DFT results

Within PBE, LiVI3 in R3c is found to have a magnetic moment per atom of 0.60 Bohr magnetons per atom.
Zr5Ge2Te4 in R-3m was studied in PBE, where its magnetic moment per atom equals 0.00 Bohr magnetons per atom.
URuB4 in Pbam was studied in r2SCAN (remark: the magnetic order is undecided), where its magnetic moment per atom equals 0.00 Bohr magnetons per atom.
Within HSE06, EuTcH8 in I4mm is found to have a magnetic moment per atom of 0.60 Bohr magnetons per atom.
Within PBE, LiB3N6 in P31m is found to have a magnetic moment per atom of 0.00 Bohr magnetons per atom.
Mn2CrTe3 in P6322 was studied in r2SCAN+rVV10, where its magnetic moment per atom equals 0.67 Bohr magnetons per atom.
Sm2Rh11 in P-3m1 was studied in PBE (remark: 4f moments left out), where its magnetic moment per atom equals 0.00 Bohr magnetons per atom.
TlAgF4 in I-4m2 was studied in PBE, where its magnetic moment per atom equals 0.00 Bohr magnetons per atom.
magnesium hydroxychloride in P63mc was studied in r2SCAN+D3, where its magnetic moment per atom equals 0.00 Bohr magnetons per atom.
cesium lead chloride in R-3 was studied in r2SCAN+rVV10, where its magnetic moment per atom equals 0.00 Bohr magnetons per atom.
TbAl2 in P6/mmm was studied in r2SCAN (remark: 4f moments left out), where its magnetic moment per atom equals 0.00 Bohr magnetons per atom. Measurements on TbAl2 (phase not stated) find a saturation moment per atom of 2.87 μB (4.2 K).
Ce2U5O13 in R-3m was studied in r2SCAN+U (remark: the magnetic order is undecided), where its magnetic moment per atom equals 0.50 Bohr magnetons per atom.
Within r2SCAN, Na2LiAs in F-43m is found to have a magnetic moment per atom of 0.00 Bohr magnetons per atom.
Within r2SCAN, LaYSe2 in R-3m is found to have a magnetic moment per atom of 0.00 Bohr magnetons per atom.
Within r2SCAN+rVV10, Lu2AgCuSe4 in P2/m is found to have a magnetic moment per atom of 0.00 Bohr magnetons per atom.
CuPa2O6 in Cmce was studied in r2SCAN, where its magnetic moment per atom equals 0.00 Bohr magnetons per atom.
octasulfur monoxide in Cmc21 was studied in revPBE+D3, where its magnetic moment per atom equals 0.00 Bohr magnetons per atom.
La2GeAs in I41/amd was studied in r2SCAN, where its magnetic moment per atom equals 0.00 Bohr magnetons per atom.
Cs3VS4 in Cmc21 was studied in PBE, where its magnetic moment per atom equals 0.00 Bohr magnetons per atom.
Within r2SCAN, Sr2SiS4 in P21 is found to have a magnetic moment per atom of 0.00 Bohr magnetons per atom.
NiMn2FeO6 in P1 was studied in r2SCAN, where its magnetic moment per atom equals 0.00 Bohr magnetons per atom.
Au3O2(CO3) in P-1 was studied in r2SCAN+rVV10, where its magnetic moment per atom equals 0.00 Bohr magnetons per atom.
Within r2SCAN, GaGe2 in I41/amd is found to have a magnetic moment per atom of 0.00 Bohr magnetons per atom.
Sr3Ga2As4 in C2/c was studied in r2SCAN+rVV10, where its magnetic moment per atom equals 0.00 Bohr magnetons per atom.
vacancy-ordered double perovskite Cs2PdBr6 in Fm-3m was studied in rev-vdW-DF2, where its magnetic moment per atom equals 0.00 Bohr magnetons per atom.
Within r2SCAN+rVV10, Na2ZrGeSe4 in P2/m is found to have a magnetic moment per atom of 0.00 Bohr magnetons per atom.
Within r2SCAN+U, CrTcF7 in Cmmm is found to have a magnetic moment per atom of 0.00 Bohr magnetons per atom.
Within r2SCAN, NbMoN2 in P63/mmc is found to have a magnetic moment per atom of 0.00 Bohr magnetons per atom.
Mg6NiO8 in Fm-3m was studied in r2SCAN+U, where its magnetic moment per atom equals 0.00 Bohr magnetons per atom.
Within r2SCAN, Tm3InB in Pm-3m (remark: 4f moments left out) is found to have a magnetic moment per atom of 0.00 Bohr magnetons per atom.
FeNbI6 in P1 was studied in r2SCAN+U+rVV10 (remark: the magnetic order is undecided), where its magnetic moment per atom equals 0.00 Bohr magnetons per atom.
Within r2SCAN, Li5ScIr2 in I-42d is found to have a magnetic moment per atom of 0.00 Bohr magnetons per atom.